First-principles data

Within DFT-PBEsol, LaRhGe3 (I4mm) (-3% biaxial strain in the (110) plane) is found to have a D(E) averaged from about 0.2 eV below to about 0.2 eV above EF of 0.352 states/eV per atom, an E(ε) − E(0) of 21.57 meV/atom and an average in-plane normal stress (+ tensile, − compressive) of -5.864 GPa. Within DFT-PBEsol, Mn3Co3Sn2 (P-4m2) (-2.4% biaxial strain in the (001) plane, other dimensions held) is found to have a D(E) averaged from about 0.2 eV below to about 0.2 eV above EF of 1.284 states/eV per atom, a spin polarization P close to the Fermi level of -29.66 %, a maximum atom-resolved spin moment of 2.781 μB, an E(ε) − E(0) of 16.75 meV/atom and an average in-plane normal stress (+ tensile, − compressive) of -7.685 GPa. A freestanding sheet of VSe2 was studied in DFT-PBEsol (remark: doubtful), where its D(E) averaged from about 0.2 eV below to about 0.2 eV above EF equals 0.731 states/eV per atom, its spin polarization P close to the Fermi level equals -11.14 % and its maximum atom-resolved spin moment equals 0.255 μB. Within DFT-PBEsol, ZrTi3Si3Ge (Pm) (-1.5% biaxial strain in the (010) plane) is found to have a D(E) averaged from about 0.2 eV below to about 0.2 eV above EF of 0.276 states/eV per atom, an E(ε) − E(0) of 6.236 meV/atom and an average in-plane normal stress (+ tensile, − compressive) of -4.422 GPa. Within DFT-r2SCAN, δ2-MoN (remark: doubtful: the k-mesh, or the interpolation on it, may be too coarse) is found to have a D(E) averaged from about 0.2 eV below to about 0.2 eV above EF of 0.451 states/eV per atom and an average Fermi velocity of 7.187 10⁵ m/s. tetragonal Ba2FeTaO6 (P4/mmm, no. 123) was studied in DFT-PBE (remark: not the ground state), where its D(E) averaged from about 0.2 eV below to about 0.2 eV above EF equals 0.240 states/eV per atom, its spin polarization P close to the Fermi level equals -51.78 % and its maximum atom-resolved spin moment equals 3.275 μB. Within DFT (LDA), tetragonal FeS (P4/nmm, no. 129) is found to have a D(E) averaged from about 0.2 eV below to about 0.2 eV above EF of 0.544 states/eV per atom and an average Fermi velocity of 3.035 10⁵ m/s. Within DFT-r2SCAN, A15 Ta3Au (Pm-3n) (+3% biaxial strain in the (110) plane) is found to have a D(E) averaged from about 0.2 eV below to about 0.2 eV above EF of 1.267 states/eV per atom. orthorhombic TiMnGa2 (Cmmm, no. 65) was studied in DFT-r2SCAN, where its D(E) averaged from about 0.2 eV below to about 0.2 eV above EF equals 0.551 states/eV per atom, its spin polarization P close to the Fermi level equals 8.61 % and its maximum atom-resolved spin moment equals 3.195 μB. hexagonal VMoTe4 (P-6m2, no. 187) was studied in DFT-PBE, where its D(E) averaged from about 0.2 eV below to about 0.2 eV above EF equals 0.203 states/eV per atom, its spin polarization P close to the Fermi level equals -32.95 % and its maximum atom-resolved spin moment equals 1.319 μB. A freestanding sheet of SnSTe was studied in DFT-PBE, where its D(E) averaged from about 0.2 eV below to about 0.2 eV above EF equals 0.661 states/eV per atom. Within DFT (LDA), rhombohedral Co3NiSi4 (R3, no. 146) (at a pressure of 6 GPa) is found to have a D(E) averaged from about 0.2 eV below to about 0.2 eV above EF of 0.373 states/eV per atom. rhombohedral MgGa2As2 (R-3m, no. 166) was studied in DFT-PBE, where its D(E) averaged from about 0.2 eV below to about 0.2 eV above EF equals 0.095 states/eV per atom. Within DFT-PBE, tetragonal Zr2Fe4SnC (P4/mmm, no. 123) (in the unit cell of Ti2Fe4SnC) (remark: doubtful) is found to have a D(E) averaged from about 0.2 eV below to about 0.2 eV above EF of 0.295 states/eV per atom. orthorhombic TiTaO4 (Cmmm, no. 65) (in the unit cell of TiVO4) was studied in DFT-PBEsol, where its D(E) averaged from about 0.2 eV below to about 0.2 eV above EF equals 0.511 states/eV per atom. WMoN2 (P3m1) (-1.5% biaxial strain in the (10-10) plane) was studied in DFT-PBE (remark: doubtful: the average over energy may be far from the value at the Fermi level itself, and can even change the other way), where its D(E) averaged from about 0.2 eV below to about 0.2 eV above EF equals 0.675 states/eV per atom. Within WC, rhombohedral Si2CGe (R3m, no. 160) is found to have a D(E) averaged from about 0.2 eV below to about 0.2 eV above EF of 0.221 states/eV per atom and an average Fermi velocity of 7.676 10⁵ m/s. Within DFT-PBEsol, ZnHg3S3Te (Pmm2) (on the lattice of CdHg3S3Te) is found to have a D(E) averaged from about 0.2 eV below to about 0.2 eV above EF of 0.435 states/eV per atom. Within DFT-PBEsol, tetragonal TaSbS5 (I4mm, no. 107) is found to have a D(E) averaged from about 0.2 eV below to about 0.2 eV above EF of 0.429 states/eV per atom. fluorite-type PtAl2 (Fm-3m, no. 225) was studied in DFT-r2SCAN, where its D(E) averaged from about 0.2 eV below to about 0.2 eV above EF equals 0.373 states/eV per atom and its average Fermi velocity equals 10.46 10⁵ m/s. Within DFT-PBE, CsCl-type AuLu is found to have a D(E) averaged from about 0.2 eV below to about 0.2 eV above EF of 0.488 states/eV per atom and an average Fermi velocity of 7.238 10⁵ m/s. Within DFT (LDA), hexagonal ordered Ti0.5Zr0.5N (P-6m2, no. 187) (+3% (10-10) biaxial strain) is found to have a D(E) averaged from about 0.2 eV below to about 0.2 eV above EF of 0.317 states/eV per atom, an average Fermi velocity of 4.917 10⁵ m/s, an E(ε) − E(0) of 33.53 meV/atom and an average in-plane normal stress (+ tensile, − compressive) of 16.60 GPa. Within DFT-PBE, orthorhombic CoNiGe2 (Pmc21, no. 26) (-1% (100) biaxial strain) is found to have a D(E) averaged from about 0.2 eV below to about 0.2 eV above EF of 0.334 states/eV per atom, an E(ε) − E(0) of 0.960 meV/atom and an average in-plane normal stress (+ tensile, − compressive) of -1.505 GPa. Within SCAN, tetragonal Tl2CrMnCl6 (P4/mmm, no. 123) is found to have a D(E) averaged from about 0.2 eV below to about 0.2 eV above EF of 0.088 states/eV per atom, a spin polarization P close to the Fermi level of 100 % and a maximum atom-resolved spin moment of 4.538 μB. Within WC, BaSc2ZrS4 (C2/m) (+0.75% biaxial strain in the (001) plane) is found to have a D(E) averaged from about 0.2 eV below to about 0.2 eV above EF of 0.419 states/eV per atom. Within DFT-PBEsol, a freestanding sheet of MoSnS2Se2 (in the unit cell of ZrSnS2Se2) (remark: doubtful) is found to have a D(E) averaged from about 0.2 eV below to about 0.2 eV above EF of 0.412 states/eV per atom. Within DFT-PBE, Co5Ge2Si3 (P4/mmm) is found to have a D(E) averaged from about 0.2 eV below to about 0.2 eV above EF of 0.586 states/eV per atom, a spin polarization P close to the Fermi level of -26.72 % and a maximum atom-resolved spin moment of 0.599 μB. Within DFT (LDA), rhombohedral Cr2Te3 (R-3, no. 148) is found to have a D(E) averaged from about 0.2 eV below to about 0.2 eV above EF of 0.329 states/eV per atom, a spin polarization P close to the Fermi level of 45.64 % and a maximum atom-resolved spin moment of 3.165 μB. As measured, Cr2Te3 (P-31c) has an ordered moment of 2.1 μB (for Cr, neutron diffraction). Within DFT-r2SCAN, TaNbC2 (P-6m2) (at 5 GPa) is found to have a D(E) averaged from about 0.2 eV below to about 0.2 eV above EF of 0.416 states/eV per atom and an average Fermi velocity of 6.343 10⁵ m/s. Within DFT-PBE, MoRe (Pm-3m) (at 16 GPa) is found to have a D(E) averaged from about 0.2 eV below to about 0.2 eV above EF of 0.908 states/eV per atom, an average Fermi velocity of 6.448 10⁵ m/s and an enthalpy difference with respect to the P3m1 structure of -110.8 meV/atom. Within DFT-PBEsol, hexagonal TaPbSe2 (P-6m2, no. 187) is found to have a D(E) averaged from about 0.2 eV below to about 0.2 eV above EF of 0.417 states/eV per atom, an average Fermi velocity of 5.024 10⁵ m/s, an unscreened plasma energy averaged over polarisation directions of 4.353 eV, an unscreened plasma energy in the basal plane of 5.052 eV, a Drude ħω_p (c-axis component) of 2.405 eV and a ρ0λ averaged over transport directions of 18.41 10⁻¹⁶ Ω m². Within DFT-PBE, orthorhombic ordered MoZr0.5Ti0.5N2 (Pmm2, no. 25) is found to have a D(E) averaged from about 0.2 eV below to about 0.2 eV above EF of 0.513 states/eV per atom.